First-principles data

Calculations on Si-Si scission by F⁻(aq) (Si model cluster: Si(SiH3)2F-SiH3) (3 further explicit waters, etchant at 1 mol/L, associative path) with ωB97M-V/SMD//B3LYP-D4 (remark: this method missed its lab check; the change with temperature is unreliable) yield an overall free-energy barrier ΔG‡ (80 °C, largest climb from the reactants or any earlier minimum) of 82.4 kJ/mol and a per-bond log10 TST rate (rate in s⁻¹) for 1 M etchant at T = 80 °C of 0.7.

Calculations on the aqueous cleavage of the Si-Cl bond of SiH(SiH3)2-Cl (a cluster model of silicon after a halogen's etch) by OH⁻ (3 further explicit waters, etchant at 1 mol/L, direct path with no adduct) with ωB97M-V/SMD//B3LYP-D4 (remark: this method missed its lab check; the change with temperature is unreliable; rough, as its top isn't a saddle) yield an overall free-energy barrier ΔG‡ (80 °C, largest climb from the reactants or any earlier minimum) of 46.0 kJ/mol and a per-bond log10 TST rate (rate in s⁻¹) for 1 M etchant at T = 80 °C of 6.1.

With ωB97M-V/SMD//B3LYP-D4, we obtain for Si-Si scission by HF(aq) (Si model cluster: SiH(SiH3)(OH)-SiH3) (3 further explicit waters, etchant at 1 mol/L, associative path) (remark: this method missed its lab check; the change with temperature is unreliable) an overall free-energy barrier ΔG‡ (80 °C, largest climb from the reactants or any earlier minimum) of 94.0 kJ/mol and a per-bond log10 TST rate (rate in s⁻¹) for 1 M etchant at T = 80 °C of -1.0.

With ωB97M-V/SMD//B3LYP-D4, we obtain for the aqueous cleavage of the Ge-Ge bond of GeH2(GeH3)-GeH3 (a cluster model of germanium) by HF with HCl (3 further explicit waters, etchant at 1 mol/L, its parts already together, direct path with no adduct) (remark: this method missed its lab check; the change with temperature is unreliable; ωB97M-V's barriers for Ge and SiGe are far above those from measured etch rates) an overall free-energy barrier ΔG‡ (80 °C, largest climb from the reactants or any earlier minimum) of 171.3 kJ/mol and a log₁₀(k_TST/s⁻¹) per bond (80 °C, [preassociated etchant] = 1 M) of -12.5.

Calculations on the cleavage of the Si–O bond in the borosilicate glass model cluster Si(OH)3-OB(OH)2 by aqueous HF (3 further explicit waters, etchant at 1 mol/L, associative path) with ωB97M-V/SMD//B3LYP-D4 (remark: this method missed its lab check; the change with temperature is unreliable) yield an overall free-energy barrier ΔG‡ (80 °C, largest climb from the reactants or any earlier minimum) of 74.8 kJ/mol and a per-bond log10 TST rate (rate in s⁻¹) for 1 M etchant at T = 80 °C of 1.8.

With ωB97M-V/SMD//B3LYP-D4, we obtain for H3O⁺-mediated Ga–P bond hydrolysis in Ga(OH)2(H2O)–PH2 (GaP cluster model) in aqueous solution (6 further explicit waters, etchant at 1 mol/L, hydrolysis) (remark: this method missed its lab check; the change with temperature is unreliable; the metal has fewer neighbors than in many solids, so may react far more easily than its film; the metal may hold too few waters; ωB97M-V's barriers on metals are below measured ones) an overall free-energy barrier ΔG‡ (80 °C, largest climb from the reactants or any earlier minimum) of 72.4 kJ/mol, a per-bond log10 TST rate (rate in s⁻¹) for 1 M etchant at T = 80 °C of 2.2, an overall free-energy barrier ΔG‡ (160 °C, largest climb from the reactants or any earlier minimum) of 73.3 kJ/mol and a per-bond log10 TST rate (rate in s⁻¹) for 1 M etchant at T = 160 °C of 4.1.

With ωB97M-V/SMD//B3LYP-D4, we obtain for the reaction of the OH⁻ anion with Si(OH)3–NHCH3 (model compound for SiCN) that cleaves the Si–N linkage in water (3 further explicit waters, etchant at 1 mol/L, associative path) (remark: this method missed its lab check; the change with temperature is unreliable; ωB97M-V's Si-N barriers are far below those from measured etch rates) an overall free-energy barrier ΔG‡ (80 °C, largest climb from the reactants or any earlier minimum) of 53.9 kJ/mol and a per-bond log10 TST rate (rate in s⁻¹) for 1 M etchant at T = 80 °C of 4.9.

With ωB97M-V/SMD//B3LYP-D4, we obtain for the GeH(OH)2-SiH3 + HO2⁻ reaction in aqueous solution (Ge–Si bond oxidation, SiGe cluster model) (3 further explicit waters, etchant at 1 mol/L, multistep oxidation) (remark: this method missed its lab check; the change with temperature is unreliable; ωB97M-V's barriers for Ge and SiGe are far above those from measured etch rates) an overall free-energy barrier ΔG‡ (80 °C, largest climb from the reactants or any earlier minimum) of 40.6 kJ/mol and a per-bond log10 TST rate (rate in s⁻¹) for 1 M etchant at T = 80 °C of 6.9.

With ωB97M-V/SMD//B3LYP-D4, we obtain for cleavage of the Ta–O bond by the oxygen atom of NH2OH in a TaO(OH)2-OTaO(OH)2 cluster representing Ta2O5 in water (3 further explicit waters, etchant at 1 mol/L, a path on which the metal first binds the new group) (remark: this method missed its lab check; the change with temperature is unreliable; the metal has fewer neighbors than in many solids, so may react far more easily than its film; the metal may hold too few waters; ωB97M-V's barriers on metals are below measured ones; forms with a further bridge, which can be much lower, were left out) an overall free-energy barrier ΔG‡ (80 °C, largest climb from the reactants or any earlier minimum) of 53.3 kJ/mol and a per-bond log10 TST rate (rate in s⁻¹) for 1 M etchant at T = 80 °C of 5.0.

Calculations on the aqueous cleavage of the Si-Si bond of SiH(OH)-SiH2 in the ring SiH(OH)(SiH2)4 (a cluster model of amorphous silicon) by water (3 further explicit waters, in pure water, direct path with no adduct) with ωB97M-V/SMD//B3LYP-D4 (remark: this method missed its lab check; the change with temperature is unreliable) yield an overall free-energy barrier ΔG‡ (80 °C, largest climb from the reactants or any earlier minimum) of 95.3 kJ/mol, a base-10 logarithm of the per-bond Eyring rate (s⁻¹) in neat water at 80 °C of -1.2, an overall free-energy barrier ΔG‡ (160 °C, largest climb from the reactants or any earlier minimum) of 109.8 kJ/mol and a base-10 logarithm of the per-bond Eyring rate (s⁻¹) in neat water at 160 °C of -0.3.

With ωB97M-V/SMD//B3LYP-D4, we obtain for the aqueous cleavage of the Si-N bond of SiF3-NHSiH3 (a cluster model of silicon nitride) by HF with H3PO4 (3 further explicit waters, etchant at 1 mol/L, its parts already together, associative path) (remark: this method missed its lab check; the change with temperature is unreliable; rough, as its top isn't a saddle; ωB97M-V's Si-N barriers are far below those from measured etch rates) an overall free-energy barrier ΔG‡ (80 °C, largest climb from the reactants or any earlier minimum, even an off-pathway one) of 53.1 kJ/mol, a log₁₀(k_TST/s⁻¹) per bond (80 °C, [preassociated etchant] = 1 M) of 5.0, an overall free-energy barrier ΔG‡ (160 °C, largest climb from the reactants or any earlier minimum, even an off-pathway one) of 59.4 kJ/mol and a log₁₀(k_TST/s⁻¹) per bond (160 °C, [preassociated etchant] = 1 M) of 5.8.

Calculations on the aqueous cleavage of the Ge-Ge bond of Ge(GeH3)(OH)2-GeH3 (a cluster model of germanium) by water (helped by F⁻) (3 further explicit waters, etchant at 1 mol/L, direct path with no adduct) with ωB97M-V/SMD//B3LYP-D4 (remark: this method missed its lab check; the change with temperature is unreliable; ωB97M-V's barriers for Ge and SiGe are far above those from measured etch rates) yield an overall free-energy barrier ΔG‡ (80 °C, largest climb from the reactants or any earlier minimum) of 126.6 kJ/mol and a per-bond log10 TST rate (rate in s⁻¹) for 1 M etchant at T = 80 °C of -5.9.

Calculations on the wet-etch step in which aqueous HF2⁻ and NH4⁺ together break the Si-O bond of the SiO2 model SiF3-OSiH3 (3 further explicit waters, etchant at 1 mol/L, its parts already together, associative path) with ωB97M-V/SMD//B3LYP-D4 (remark: this method missed its lab check; the change with temperature is unreliable) yield an overall free-energy barrier ΔG‡ (80 °C, largest climb from the reactants or any earlier minimum) of 30.8 kJ/mol and a log₁₀(k_TST/s⁻¹) per bond (80 °C, [preassociated etchant] = 1 M) of 8.3.

With ωB97M-V/SMD//B3LYP-D4, we obtain for the wet-etch reaction in which aqueous HF2⁻ breaks the Si-Si bond of silicon modeled as a SiH2(OH)-Si(SiH3)3 cluster (3 further explicit waters, etchant at 1 mol/L, associative path) (remark: this method missed its lab check; the change with temperature is unreliable) an overall free-energy barrier ΔG‡ (80 °C, largest climb from the reactants or any earlier minimum) of 54.7 kJ/mol and a per-bond log10 TST rate (rate in s⁻¹) for 1 M etchant at T = 80 °C of 4.8.

With ωB97M-V/SMD//B3LYP-D4, we obtain for the reaction of the HF2⁻ anion with Ge(OH)3–OGeH3 (model compound for GeO2) that cleaves the Ge–O linkage in water (3 further explicit waters, etchant at 1 mol/L, associative path) (remark: this method missed its lab check; the change with temperature is unreliable) an overall free-energy barrier ΔG‡ (80 °C, largest climb from the reactants or any earlier minimum) of 48.5 kJ/mol and a per-bond log10 TST rate (rate in s⁻¹) for 1 M etchant at T = 80 °C of 5.7.

Calculations on the neutral aqueous hydrolysis of SiH3-H at the Si–H bond (3 further explicit waters, in pure water, direct path with no adduct) with ωB97M-V/SMD//B3LYP-D4 (remark: this method missed its lab check; the change with temperature is unreliable) yield an overall free-energy barrier ΔG‡ (80 °C, largest climb from the reactants or any earlier minimum) of 138.3 kJ/mol, a base-10 logarithm of the per-bond Eyring rate (s⁻¹) in neat water at 80 °C of -7.6, an overall free-energy barrier ΔG‡ (160 °C, largest climb from the reactants or any earlier minimum) of 150.3 kJ/mol and a base-10 logarithm of the per-bond Eyring rate (s⁻¹) in neat water at 160 °C of -5.2.